{"compound": "an S vacancy near the interface of amorphous SiO2 on monolayer MoS2", "system": "1.5 Å into the monolayer MoS2 from interface 1, total charge 0, reaction: the S vacancy + H2 → 2 H on its cations", "method": "r2SCAN+rVV10 + transition-state theory with a kT/h prefactor", "remark": "one path at one site in one model; a lower spin state wasn't relaxed; not checked against measurements", "common logarithm of the forward rate coefficient in s⁻¹, with zero-point correction, at 125 °C": 2.5, "common logarithm of the forward rate coefficient in s⁻¹, with zero-point correction, at 400 °C": 7.0, "log10 of the ZPE-corrected reverse rate constant in s⁻¹ at 125 °C": 1.2, "log10 of the ZPE-corrected reverse rate constant in s⁻¹ at 400 °C": 6.2}
{"compound": "aqueous GeH2(OH)-SnH3 + F⁻ reaction (Ge–Sn cleavage, GeSn cluster model)", "system": "direct reaction in 1 M etchant without forming an adduct, 3 extra explicit solvent waters", "method": "ωB97M-V/SMD//B3LYP-D4", "remark": "this method missed its lab check", "overall free-energy barrier ΔG‡ (25 °C, largest climb from the reactants or any earlier minimum) [kJ mol⁻¹]": 129.4, "log10 k (Eyring, per bond, k in s⁻¹, 25 °C, 1 M etchant)": -9.9, "dilute-limit log k at 25 °C (k = second-order Eyring rate constant per bond in M⁻¹ s⁻¹)": -9.9}
{"compound": "aqueous cleavage of the Si-Si bond of SiH(OSiH3)2-SiH3 (a cluster model of silicon's native oxide) by water", "system": "associative mechanism in pure water, 3 extra explicit H2O, alternative to the lowest-energy path found", "method": "ωB97M-V/C-PCM//B3LYP-D4", "remark": "this method missed its lab check", "overall free-energy barrier ΔG‡ (25 °C, largest climb from the reactants or any earlier minimum) [kJ mol⁻¹]": 112.7}
{"compound": "TaOsTe4", "space_group": "Pmn21", "system": "r2SCAN structure, axes a < b < c", "method": "PBEsol", "remark": "without dispersion, so weakly bound layers or chains may lie too far apart", "a-axis ρ₀λ figure of merit in the constant-mean-free-path approximation [×10⁻¹⁶ Ω m²]": 30.5, "(ρ₀λ)_b, constant mean free path [×10⁻¹⁶ Ω m²]": 109, "ρ₀λ product along c (constant mean free path approximation) [×10⁻¹⁶ Ω m²]": 241, "ρλ product (constant mean free path, from the direction-averaged conductivity) [×10⁻¹⁶ Ω m²]": 65.1}
{"compound": "As-site-doped InAs (F-43m) with 6.6×10²⁰ S atoms per cm³ (3.7% of that sublattice)", "system": "neutral dopants in a periodic supercell, lattice constants fixed at the undoped r2SCAN+rVV10 values, without SOC", "method": "TASK on r2SCAN geometries", "remark": "the same calculation in HSE06 missed its lab check; the sampled k-points may miss some valleys", "optical effective mass of the conduction electrons [m0]": 0.274, "ω_p (unscreened) [eV]": 1.82}
{"compound": "CdF2(111)", "system": "top Cd atom (originally bonded to 7 F) carrying 1 Cl (the surface has 1 F fewer), 1.50 nm² cell", "method": "r2SCAN+rVV10", "Bader charge on Cd [e]": 1.48, "outward displacement Δz of the cadmium atom [angstrom]": 0.02, "shortest bond distance from the Cd atom to the surface [angstrom]": 2.29, "number of bonds still linking the Cd atom to the surface": 6}
{"compound": "gas-phase dissociation Mo(MeCp)(CO)(NO)⁺ → Mo(CO)(NO)⁺ + MeCp", "method": "ωB97M-V//ωB97X-D3(BJ)", "remark": "not checked against measurements; the double hybrid and the other functionals disagree; spin-contaminated", "dissociation energy at 0 K [eV]": 4.53}
{"compound": "monoclinic HfO2", "space_group": "P21/c", "system": "interstitial Rh, net spin 0 μB at charge +1 and 1 μB at charge 0", "method": "r2SCAN", "remark": "one charge is never the lowest (negative U)", "configuration coordinate displacement ΔQ for the +1/0 transition [amu^½ Å]": 5.21, "largest atomic displacement between the +1 and 0 charge states [angstrom]": 0.42}
{"compound": "reaction Ru(cod)(CO)3* → Ru(cyclo[CCH2CH2CHCHCH2CH2CH])(CO)3* + H* on Ru(0001)", "system": "cod: 1,5-cyclooctadiene", "method": "rev-vdW-DF2", "remark": "this method missed its lab check; a ligand is bound by another atom than usual", "barrier height from the adsorbed reactant to the transition state [eV]": 0.36}
{"compound": "[Ni(C7H3NO4)(H2O)3] (solvent: water)", "system": "octahedral, triplet, ligand bound by 2 carboxyl O and 1 ring N; ligand, in any protonation state: dipicolinate", "method": "ωB97M-V/SMD//B3LYP-D4 with no outer waters", "Ni–ligand Wiberg bond order (ring N donor)": 0.24, "min. Wiberg BO for Ni–O(carboxyl)": 0.16, "highest WBI among the bonds from Ni to the ligand's carboxyl O atoms": 0.17, "smallest WBI between Ni and a coordinated water molecule": 0.15, "largest Wiberg index between nickel and any aqua ligand": 0.16}
{"compound": "Cu2O(100) with 5.6 bridging OH per nm² (a model of copper's native oxide)", "system": "Hf(NO3)4 adsorbed, 1.43 nm² cell", "method": "transition-state theory on r2SCAN+rVV10", "remark": "not checked against measurements", "molecular desorption activation energy from the local Arrhenius slope at 250 °C [eV]": 1.78, "log10(ν_des / s⁻¹) for desorption of the intact molecule at 250 °C": 19.6, "common logarithm of k_des in s⁻¹ for the molecularly adsorbed species leaving intact at 150 °C": -1.6, "common logarithm of k_des in s⁻¹ for the molecularly adsorbed species leaving intact at 250 °C": 2.5, "common logarithm of k_des in s⁻¹ for the molecularly adsorbed species leaving intact at 350 °C": 5.2, "common logarithm of k_des in s⁻¹ for the molecularly adsorbed species leaving intact at 450 °C": 7.2}
{"compound": "[SrF(H2O)7]⁺(aq)", "system": "distorted square antiprismatic, singlet", "method": "B3LYP-D4/C-PCM with no outer waters", "highest harmonic vibrational frequency [cm⁻¹]": 3849}
{"compound": "wurtzite Zn0.67Mg0.33O with yttrium substituted on 8.33% of cation sites and a compensating cation-vacancy concentration of 4.17% of cation sites", "system": "0 GPa, one Zn26Mg16Y4O48 quasirandom supercell, spatially uniform +P to −P switching through P6_3/mmc", "method": "LDA", "remark": "includes an atom's hop to another site", "P_s = ΔP/2 along the c axis [μC cm⁻²]": 80.4}
{"compound": "gas-phase reaction Al(CH3CH(CH2)CH3)2(CH3O) → Al(CH3CH(CH2)CH3)(CH3O)(CH3) + CH3CHCH2", "method": "ωB97M(2)//PBE0-D3(BJ)", "remark": "the same calculation in ωB97M-V missed its lab check", "Δ_rH(298 K) [kJ mol⁻¹]": 78.2}
{"compound": "Gd,Ga-codoped polar orthorhombic (Pca2_1) ZrO2 with Gd on 3.12% and Ga on 3.12% of the cation sites and compensating vacancies on 1.56% of the O sites", "system": "fully relaxed, one Zr30GdGaO63 SQS, uniform switching through the tetragonal P4_2/nmc structure", "method": "PBEsol", "remark": "not checked against measurements", "reaction energy of polarization switching, E_final − E_initial, without dopant rearrangement [meV per formula unit]": 17.9, "P_s = ΔP/2 along the c axis [μC cm⁻²]": 43.3}
{"compound": "amorphous Al2O3 film on amorphous InGa3Zn2O8", "system": "O atom (bonded to 1 H at 0.99 Å, 1 Ga at 1.96 Å and 1 Zn at 2.21 Å; bonded to the added H; 4.0 Å into the amorphous InGa3Zn2O8 from the interface) at W on Ga's site with added H (charge +3; spin moment 1 μB; 2.7 Å into the amorphous InGa3Zn2O8 from the interface) in a stack", "method": "PBEsol ΔSCF on HSE06 geometries", "remark": "atoms' shifts narrowly missed their lab check; one small model of the interface; the mean of any spin-split line; includes a wider rearrangement of the stack; a lower structure may be missing", "O 1s core-level shift with respect to the mean binding energy in the interior of a-InGa3Zn2O8 without the defect [eV]": 1.53}